compound  space group  case  functional  remark  2D magnetization M2D of a freestanding layer [μB per nm²]
Er2AsCl2  P-3m1  orbitals: As Cl Er  r2SCAN+rVV10  4f moments left out  0